DFT results

At the r²SCAN level, Nb5Sb (Cmmm) shows a plasma frequency of 3.59 eV, a √⟨v_F²⟩ of 3.31 ×10⁵ m/s, a ρ0 × λ of 14.6 ×10⁻¹⁶ Ω m², a minimum plasma energy ħω_p of 3.21 eV, a largest principal value of ωp of 4.25 eV and a product of resistivity and electron mean free path along the most favourable axis of 11.5 ×10⁻¹⁶ Ω m².

At the r²SCAN level, NbPd9Bi2 (P4/mmm) shows a plasma frequency of 3.03 eV, a √⟨v_F²⟩ of 3.21 ×10⁵ m/s, a ρ0 × λ of 19.8 ×10⁻¹⁶ Ω m², a minimum plasma energy ħω_p of 2.54 eV, a largest principal value of ωp of 3.24 eV and a product of resistivity and electron mean free path along the most favourable axis of 17.2 ×10⁻¹⁶ Ω m².

According to r²SCAN, Sc4IrGe8 (Pmm2) has a plasma frequency of 3.66 eV, a √⟨v_F²⟩ of 5.03 ×10⁵ m/s, a ρ0 × λ of 20.0 ×10⁻¹⁶ Ω m², a minimum plasma energy ħω_p of 1.95 eV, a largest principal value of ωp of 4.59 eV and a product of resistivity and electron mean free path along the most favourable axis of 12.8 ×10⁻¹⁶ Ω m².

At the r²SCAN level, Y3Mg3Ag2Al (P-62m) shows a plasma frequency of 3.76 eV, a √⟨v_F²⟩ of 4.33 ×10⁵ m/s, a ρ0 × λ of 16.2 ×10⁻¹⁶ Ω m², a minimum plasma energy ħω_p of 2.99 eV, a largest principal value of ωp of 4.95 eV and a product of resistivity and electron mean free path along the most favourable axis of 10.0 ×10⁻¹⁶ Ω m².